DFT results

crystal & space group & case & method & remark & result \\
\hline
TiSi (titanium monosilicide) & Pnma, No. 62 & platinum impurity atoms dissolved, chemical potentials bounded by the elemental phases or spontaneous vacancy formation, competing compounds not considered & r2SCAN meta-GGA & this method missed its lab check & equilibrium activation energy of diffusion by Ti vacancies, from its most stable site (Ti-rich) 9.39 eV; equilibrium activation energy of diffusion by Ti vacancies, from its most stable site (Si-rich) 4.56 eV \\
Ti5Si3 (pentatitanium trisilicide) & P6_3/mcm, No. 193 & bismuth impurity atoms dissolved, chemical potentials bounded by the elemental phases or spontaneous vacancy formation, competing compounds not considered & optB86b-vdW on r2SCAN geometries & the same calculation in r2SCAN missed its lab check & equilibrium activation energy of diffusion by Ti vacancies, from its most stable site (Ti-rich) 7.98 eV; equilibrium activation energy of diffusion by Ti vacancies, from its most stable site (Si-rich) 3.60 eV \\
TiN (titanium(III) nitride) & Fm-3m, No. 225 & lanthanum impurity atoms dissolved, chemical potentials bounded by the elemental phases or spontaneous vacancy formation, competing compounds not considered & r2SCAN meta-GGA & this method missed its lab check & equilibrium activation energy of diffusion by Ti vacancies, from its most stable site (Ti-rich) 5.43 eV; equilibrium activation energy of diffusion by Ti vacancies, from its most stable site (N-rich) 3.22 eV \\
TiB2 (titanium diboride) & P6/mmm, No. 191 & cadmium impurity atoms dissolved, chemical potentials bounded by the elemental phases or spontaneous vacancy formation, competing compounds not considered & RPBE on r2SCAN geometries & the same calculation in r2SCAN missed its lab check; may not be converged with the cell's size; this route is in doubt & equilibrium activation energy of diffusion by Ti vacancies, from its most stable site (Ti-rich) 10.03 eV; equilibrium activation energy of diffusion by Ti vacancies, from its most stable site (B-rich) 6.92 eV \\
Ti2N (dititanium nitride) & P4_2/mnm, No. 136 & niobium impurity atoms dissolved, chemical potentials bounded by the elemental phases or spontaneous vacancy formation, competing compounds not considered & r2SCAN meta-GGA & this method missed its lab check & equilibrium activation energy of diffusion by Ti vacancies, from its most stable site (Ti-rich) 6.56 eV; equilibrium activation energy of diffusion by Ti vacancies, from its most stable site (N-rich) 4.36 eV \\
RuTi & Pm-3m, No. 221 & cadmium impurity atoms dissolved, chemical potentials bounded by the elemental phases or spontaneous vacancy formation, competing compounds not considered & PBEsol on r2SCAN geometries & the same calculation in r2SCAN missed its lab check; may not be converged with the cell's size; this route is in doubt & equilibrium activation energy of diffusion by Ti vacancies, from its most stable site (Ru-rich) 5.08 eV; equilibrium activation energy of diffusion by Ti vacancies, from its most stable site (Ti-rich) 7.60 eV \\